Simulation summary

amorphous In-Ga-Zn-O (In:Ga:Zn = 3:1:2), O atom (bonded to 3 In and 1 Zn; 2.58 Å from the defect) at interstitial H (charge +1; as a hydroxyl; nearest metals In at 2.6 Å, In at 2.6 Å, In at 2.7 Å, In at 3.1 Å and In at 3.3 Å)
functional: HSE06 on r2SCAN geometries
remark: such values missed their lab check; a learned potential made the glass; the sign means little, as η is near 1
¹⁷O C_Q: -1.38 MHz

dissociation of SiH$_{3}$Cl* into SiH$_{2}$Cl* and H* on the Si-terminated C54 TiSi$_{2}$(111) surface precovered with 10.3 Cl atoms/nm², 1.36 nm² surface supercell
functional: RPBE//rev-vdW-DF2
remark: the surface itself rearranges; the layer rearranges into a lower form than its reference; an adsorbed state may be short-lived; the layer has a lower arrangement that the search missed; counts from the reactant's rearranged layer; the top may be too high, as its layer is in a higher form than the reactant's; may include a further rebuilding of the surface
reverse activation energy relative to the separately adsorbed products: 1.56 eV

CaPtGe (space group Pnma, orthorhombic), r²SCAN geometry, b < a < c setting
functional: r2SCAN + Boltzmann transport with a constant mean free path
remark: not checked against measurements
orbital contribution to the transverse MR ratio (3-axis avg., B·λ = 100 T·nm): 2.2 %
orbital contribution to the transverse MR ratio (3-axis avg., B·λ = 1000 T·nm): 37 %
orbital Δρ$_{∥}$/ρ$_{0}$ averaged over three axes at Bℓ = 100 T·nm: 0.82 %
orbital Δρ$_{∥}$/ρ$_{0}$ averaged over three axes at Bℓ = 1000 T·nm: 17 %

CHC overlayer on the Si-terminated (011) face of IrSi (b < a < c axis setting), 1.57 nm² surface supercell
functional: rev-vdW-DF2
remark: lies above a mixture of thinner and denser layers in rev-vdW-DF2
work function at an adsorbate density of 8.9 nm⁻²: 3.74 eV
q$_{Bader}$ per adsorbate (average, 8.9 nm⁻²): -0.57 e

a-InZnO (In:Zn = 1:5), O atom (bonded to 1 In and 3 Zn; 3.90 Å from the defect) at an O vacancy (charge +2; the missing O was bonded to 3 In; nearest metals In at 2.1 Å, In at 2.3 Å, In at 2.9 Å, Zn at 2.9 Å and Zn at 3.1 Å)
functional: DFT-r2SCAN
remark: not checked against measurements; a learned potential made the glass; includes a lasting rearrangement of the glass; without the cell's charged background, about 0.2 eV higher per unit of positive charge; with the core hole its sign may differ
O 1s binding energy shift in the initial-state approximation, relative to the O mean in the pristine film: -0.17 eV
change in the atom's initial-state O 1s binding energy on introducing the defect: -0.35 eV

alpha-quartz SiO$_{2}$ (space group P3$_{2}$21, trigonal), C substitutional on O neighboring a B substitutional on Si (CO–BSi), charge +1, atom: O with 1 C at 1.28 Å and 1 Si at 1.76 Å, 1.3 Å from the defect
functional: r2SCAN ΔSCF
remark: such values missed their lab check; less sure, as charge may have moved towards the hole
E$_{B}$(O 1s) − E$_{B}$(O 1s, perfect crystal): 3.17 eV
final-state term of the O 1s CLS (referenced to the defect-free bulk): -0.75 eV

beta-Ga2O3 (space group C2/m), C on O's site next to Li on Ga's site, in its lowest form at each charge
functional: DFT-HSE06
remark: not checked against measurements
relaxation volume in charge state +2 with the Fermi level at the valence band maximum: 10.3 Å³
trace of the relaxation volume tensor for q = +2, E$_{F}$ at the CBM: 25.2 Å³
sensitivity of the defect formation energy to biaxial tensile strain in the (001) plane, charge state +2, electron chemical potential at the VBM: -36 meV/%
rate of change of formation energy with axial tensile strain, stress applied along [100] only, charge +2, electron chemical potential at the valence band maximum: 62 meV/%

bare Ru(0001) slab, reaction HfCp(NMe2)3 → C11H22HfN3* + H* (by C-H scission; HfCp(NMe2)3 = (cyclopentadienyl)tris(dimethylamido)hafnium) at a full inhibitor layer of acetic acid (bound by AcOH → C2H3O2* + ½ H2; 7.6 per nm²), less one molecule per cell,, cell footprint 1.57 nm², gas pressure set to 10 Pa
functional: transition-state theory on optB88-vdW//r2SCAN+rVV10
remark: not checked against measurements; a product has no bond to the surface, and might desorb; assumes that the H is carried off; with estimated vibrations
log10 of the net turnover frequency in s⁻¹ at 150 °C, neglecting competing reactions: -13.2
log10 of the net turnover frequency in s⁻¹ at 250 °C, neglecting competing reactions: -12.0
log10 of the net turnover frequency in s⁻¹ at 350 °C, neglecting competing reactions: -11.2